BaPtS2 (space group Cmcm) was studied in HSE06+SOC, where its intrinsic thermopower at 600 K equals -109 uV/K and its intrinsic thermopower at 900 K equals -94 uV/K.
Zr5Sn3B (space group P63/mcm) was studied in r2SCAN, where its largest phonon frequency in the Brillouin zone equals 514 cm-1, its phonon band centre equals 187 cm-1, its Debye temperature from the first moment of the phonon density of states equals 359 K, its widest phononic band gap equals 188 cm-1, its vibrational zero-point energy equals 34.8 meV/atom and its heat capacity per unit mass at constant volume and 298 K equals 0.251 J g⁻¹ K⁻¹.
Within r2SCAN, α-OsP4 is found to have a vibrational frequency with the highest IR intensity of 235 cm-1, a highest infrared intensity among the vibrational modes of 297 km/mol, a total IR intensity of 1334 km/mol and a maximum polar LO phonon wavenumber of 523 cm-1.
Within HSE06+SOC, holes in Ca2Si5N8 (space group Cc) is found to have a maximum power factor per unit relaxation time (PF/τ) at room temperature of 10 ×10¹⁰ W/(m K² s), a maximum power factor per unit relaxation time (PF/τ) at 600 K of 15 ×10¹⁰ W/(m K² s) and a maximum power factor per unit relaxation time (PF/τ) at 900 K of 16 ×10¹⁰ W/(m K² s).
Conduction-band electrons in SnP2Se3S3 (space group R3) was studied in HSE06+SOC, where its peak thermoelectric power factor per relaxation time at room temperature for a thermopower magnitude of 100 μV/K or more equals 2.6 ×10¹⁰ W/(m K² s).
Within r2SCAN, SnGeO3 (space group C2/c) is found to have a phonon free energy at 50 K of 62 meV/atom, a phonon free energy at 100 K of 60 meV/atom, a phonon free energy at 200 K of 47 meV/atom, a phonon free energy at 298 K of 27 meV/atom, a phonon free energy at 600 K of -73 meV/atom and a phonon free energy at 1000 K of -261 meV/atom.
Holes in chalcopyrite CuAlTe2 was studied in r2SCAN+SOC, where its maximum power factor per unit relaxation time (PF/τ) at room temperature equals 6.0 ×10¹⁰ W/(m K² s), its maximum power factor per unit relaxation time (PF/τ) at 600 K equals 21 ×10¹⁰ W/(m K² s) and its maximum power factor per unit relaxation time (PF/τ) at 900 K equals 42 ×10¹⁰ W/(m K² s).
AgAu2F12 (space group P-1) was studied in r2SCAN+rVV10 and HSE06, where its electronic dielectric constant equals 3.05, its ε_ion equals 1.10, its refractive index n equals 1.75, its refractive index anisotropy (Δn) equals 0.110, its below-bandgap Fresnel reflectance equals 0.074 and its electronic dipole polarizability equals 19.7 Å³ per formula unit.
CaFeOSe (space group Cmc21) was studied in r2SCAN and HSE06, where its vibrational frequency with the highest IR intensity equals 560 cm-1, its highest infrared intensity among the vibrational modes equals 471 km/mol, its total IR intensity equals 1803 km/mol and its maximum polar LO phonon wavenumber equals 626 cm-1.
MgVO(AsO4) (space group P212121) was studied in r2SCAN, where its √⟨u²⟩ per Cartesian component for Mg at 0 K equals 0.060 angstrom, its √⟨u²⟩ per Cartesian component for V at 0 K equals 0.040 angstrom, its √⟨u²⟩ per Cartesian component for As at 0 K equals 0.037 angstrom and its √⟨u²⟩ per Cartesian component for O at 0 K equals 0.060 angstrom.
Within r2SCAN, IrS2 (space group Pnma) (at a temperature of 600 K) is found to have a median group speed of heat-carrying modes in the direction of poorest heat conduction of 2.2 km/s and a κ-weighted median phonon lifetime for transport along the least conductive direction of 24 ps.
BaCdAsF (space group P4/nmm) (at a temperature of 300 K) was studied in r2SCAN, where its 50% thermal conductivity accumulation frequency at 100 nm grain size equals 50 cm-1 and its 90% thermal conductivity accumulation frequency at 100 nm grain size equals 124 cm-1.
Within r2SCAN, sillenite Bi12SiO20 (at a temperature of 300 K) is found to have a median mean free path of heat-carrying phonons of 2.6 nm, a median vg of heat-carrying phonons of 1.3 km/s and a thermal-conductivity-weighted median phonon lifetime of 2.5 ps.
Na3Ca3AlP4 (space group P63mc) was studied in r2SCAN, where its dNN(Al–P) equals 2.36 angstrom, its dNN(Na–P) equals 2.81 angstrom and its dNN(Ca–P) equals 2.95 angstrom.
LaCuSb2 (space group P4/nmm) was studied in PBEsol+SOC, where its phonon energy ħω below which 50% of the resistivity ρ(77 K) arises equals 12 meV.
Holes in CsRb2PdF5 (space group P4/mbm) was studied in r2SCAN+SOC (remark: The holes are so heavy that they may hop rather than move in bands, which the calculation assumes), where its Seebeck coefficient S at T = 600 K and doping concentration 1e+18 cm⁻³ equals 876 uV/K, its Seebeck coefficient S at T = 600 K and doping concentration 1e+19 cm⁻³ equals 678 uV/K, its Seebeck coefficient S at T = 600 K and doping concentration 1e+20 cm⁻³ equals 480 uV/K and its Seebeck coefficient S at T = 600 K and doping concentration 1e+21 cm⁻³ equals 281 uV/K.